Simulation summary

a-SiO2 surface covered with fluorine at 4.1 atoms/nm², reaction RuO4 → RuO4* (with its Ru=O added across a bond of the surface's Si, which opens), supercell area of 1.45 nm² by HSE06-D3(BJ)//r2SCAN+rVV10 (remark: r2SCAN+rVV10 missed its lab check on barriers; a higher saddle may lie on the way; an unconfirmed saddle; one patch of a glass that a learned potential made; the slab has a lower form) → activation barrier from the adsorbed state 1.22 eV, TS energy relative to separated reactants 0.61 eV